* trigonal Au2ZnSiO4 (P-3m1, trigonal), oxygen-site sulfur (S_O) (3-fold site), 1 of 16 replaced: PBE cell parameter a 2.881 Å, lattice constant c 15.63 Å, mean distance between the dopant and its 3 nearest neighbours 2.277 Å, relative change in mean atomic volume -2.817 %
* C14 Laves phase CaLi2 (P63/mmc): PBEsol cell parameter a 6.129 Å, lattice constant c 10.01 Å, density ρ 1.100 g/cm3, average nearest-neighbor distance 3.229 Å, minimum nearest-neighbour distance 3.041 Å; vs measured: a = 6.26, c = 10.25 Å (MgZn2 type (C14), X-ray diffraction)
* 8H-ZnS, sulfur-site selenium (Se_S) (site 4 of 4), 1 of 24 replaced: PBE cell parameter a 3.857 Å, lattice constant c 25.23 Å, mean distance between the dopant and its 4 nearest neighbours 2.452 Å, relative change in mean atomic volume 0.629 %
* rutile MgF2 (P42/mnm, tetragonal), biaxially strained by -1.6% in the (001) plane: PBE cell parameter a 4.609 Å, lattice constant c 3.117 Å; vs measured: unstrained MgF2 (tetragonal, P42/mnm): a = 4.621 Å
* trigonal HgZnSSe (P3m1, trigonal), zinc-site aluminum (Al_Zn), 1 of 9 replaced: r2SCAN cell parameter a 4.095 Å, lattice constant c 6.794 Å, mean distance between the dopant and its 4 nearest neighbours 2.396 Å, relative change in mean atomic volume 1.227 %
* rhombohedral ordered Mg0.4Zn0.6O (R3m, rhombohedral), zinc-site aluminum (Al_Zn) (site 3 of 3), 11.1% Al doping: PBEsol cell parameter a 3.233 Å, lattice constant c 39.30 Å, mean distance between the dopant and its 4 nearest neighbours 1.804 Å, relative change in mean atomic volume -0.017 %
* rutile VO2 (P42/mnm, tetragonal), oxygen-site fluorine (F_O), 12.5% F doping: PBEsol cell parameter a 4.560 Å, lattice constant c 2.848 Å, mean distance between the dopant and its 3 nearest neighbours 2.095 Å, relative change in mean atomic volume 2.663 %
* tetragonal CaGaN (P4/nmm, tetragonal), calcium-site magnesium (Mg_Ca), 1 of 8 replaced: PBE cell parameter a 3.550 Å, lattice constant c 7.544 Å, mean distance between the dopant and its 5 nearest neighbours 2.397 Å, relative change in mean atomic volume -2.340 %
* triclinic Al3InGa2N6 (P1, triclinic): PBE cell parameter a 5.225 Å, lattice constant b 5.592 Å, lattice constant c 5.594 Å
* wurtzite InN (P63mc), C substituting for N, 25% C: PBE cell parameter a 3.577 Å, lattice constant c 5.920 Å, mean distance between the dopant and its 4 nearest neighbours 2.233 Å, relative change in mean atomic volume 1.891 %
* orthorhombic ordered Ge0.25Si0.75 (Cmcm, orthorhombic): PBE cell parameter a 7.843 Å, lattice constant b 11.07 Å, lattice constant c 3.918 Å, density ρ 3.062 g/cm3, average nearest-neighbor distance 2.390 Å, shortest distance between non-H atoms 2.380 Å
* rhombohedral Ni2Cu5 (R-3m, rhombohedral): PBE cell parameter a 2.535 Å, lattice constant c 43.67 Å, density ρ 8.915 g/cm3, average nearest-neighbor distance 2.526 Å, minimum nearest-neighbour distance 2.522 Å
* hexagonal NbWS4 (P-6m2, hexagonal), sulfur-site chlorine (Cl_S) (next to 3 Nb), 6.25% Cl doping: PBE+D3(BJ) cell parameter a 3.220 Å, lattice constant c 12.05 Å, mean distance between the dopant and its 3 nearest neighbours 2.531 Å, relative change in mean atomic volume 0.253 %
* rhombohedral Ti2CN (R-3m, rhombohedral), nitrogen-site phosphorus (P_N), 14.3% P doping: r2SCAN cell parameter a 3.069 Å, lattice constant c 15.07 Å, mean distance between the dopant and its 6 nearest neighbours 2.317 Å, relative change in mean atomic volume 4.171 %
* Al5As4Sb (I-4), Si substituting for Sb, 1 in 4: PBE cell parameter a 9.185 Å, lattice constant c 5.807 Å, mean distance between the dopant and its 4 nearest neighbours 2.453 Å, relative change in mean atomic volume -1.100 %
* trigonal ordered WS1.25Te0.75 (P3m1, trigonal): PBE+D3(BJ) cell parameter a 3.269 Å, lattice constant c 25.47 Å